Calculated properties

At the r²SCAN level, cesium barium iodide (Cs2BaI4) [No. 12] shows a r2SCAN gap without the coupling of 3.73 eV.
At the r2SCAN+rVV10 level, potassium lithium telluride (KLiTe2) [No. 62] shows an electrons per atom (filled shells, K 3p) of 6.0, a band centre from the valence band top (filled shells, K 3p) of -14.11 eV, an electrons per atom (filled shells, Te 5s) of 1.8, a band centre from the valence band top (filled shells, Te 5s) of -10.68 eV, an electrons per atom (filled shells, Te 5p) of 4.7 and a band centre from the valence band top (filled shells, Te 5p) of -2.17 eV.